Calculated properties

| Compound | Symmetry | Theory | Total magnetic moment per atom [μ_B/atom] |
|---|---|---|---|
| SnIrTeSe6 | C2/m, monoclinic | r²SCAN+rVV10 | 0.00 |